Calculated properties

- OsTe<sub>2</sub> (010) in Pnnm, d<sub>slab</sub> = 6.4 Å: r²SCAN computed band gap 0.18 eV
- Hf3Zr6N in Cmc21, (110) surface, 8.3 Å film: r2SCAN+SOC density of states within about 0.2 eV of the Fermi level 0.981 states/eV per atom
- BeCsCl<sub>3</sub> (110) in C2/m, d<sub>slab</sub> = 14.0 Å: GGA-PBEsol surface energy 0.11 J/m2
- Mg3Cd5S6Se2 in Cm, neutral S vacancy (site 6 of 6), 32-atom cell: r²SCAN mean outward shift of the defect site's first shell of neighbours -0.160 Å, largest shift of a host atom 0.634 Å
- Ga<sub>4</sub>InSb<sub>5</sub> in Imm2: GGA-PBEsol formation energy -0.10 eV/atom
- GaPt<sub>12</sub>Mn<sub>3</sub> in P4/mmm: mTASK largest spin moment on one atom 4.373 μB
- orthorhombic GaLaO<sub>3</sub>, Hf substituting for La (Hf<sub>La</sub>), 1 in every 8 substituted: r²SCAN lattice constant a 5.555 Å, lattice constant b 7.814 Å, lattice constant c 5.491 Å, mean distance from the doped site to its 8 nearest neighbours 2.359 Å, change in volume per atom 0.775 %
- CuRh<sub>3</sub> in I4/mmm, Ni substituting for Cu (Ni<sub>Cu</sub>), 1 in every 8 substituted: r²SCAN substitution energy 0.11 eV
- RbHS (11-20) in R3m, d<sub>slab</sub> = 15.5 Å: GGA-PBEsol (remark: doubtful: this method may have relaxed the cell to another structure than the given one) computed band gap 3.05 eV
- Ni<sub>6</sub>Sc<sub>2</sub>Si, (0001) film, approximately 11 Å thick, indexed in the ordered unit cell, with Fe on the outermost Ni sites: HSE computed band gap 0.00 eV
- In<sub>2</sub>CuSb<sub>2</sub> (001) in P2<sub>1</sub>/c, d<sub>slab</sub> = 8.4 Å: HSE (remark: doubtful: it includes the strain energy of another functional's geometry) surface energy 0.33 J/m2
- In<sub>4</sub>Sb<sub>3</sub>Se in I-42m, Bi substituting for Sb (Bi<sub>Sb</sub>) (site 2 of 2), 1 in every 12 substituted: r2SCAN+rVV10+SOC (remark: doubtful: it includes the strain energy of another functional's geometry) substitution energy 0.35 eV
- SnSc<sub>3</sub>O in Pm-3m, neutral vacancy on the Sn sublattice (V<sub>Sn</sub>), 35 atoms per supercell, pure elements as reference: r²SCAN formation energy 3.03 eV
- SnGe<sub>2</sub>C in P-6m2, neutral vacancy on the Sn sublattice (V<sub>Sn</sub>), supercell of 32 atoms: r²SCAN (remark: doubtful: the moment doesn't fit the electron count, so bands are partly filled on this k-mesh) net spin moment of the cell 1.375 μB, largest spin moment on one atom 0.306 μB
- NiCo<sub>8</sub>MoTa<sub>2</sub> in P3m1, neutral vacancy on the Co sublattice (V<sub>Co</sub>) (next to 6 Co, 2 Mo, 1 Ni and 3 Ta), supercell of 36 atoms: HSE03 (remark: doubtful: the cells may be in different spin or electronic states, so their differences needn't come from the stated change) density of states within about 0.4 eV of the Fermi level 0.542 states/eV per atom, spin polarisation near the Fermi level 0.68 %, net spin moment of the cell 38.28 μB
- Pd<sub>2</sub>CrO<sub>6</sub>, sheet: PBEsol+U electron affinity 7.47 eV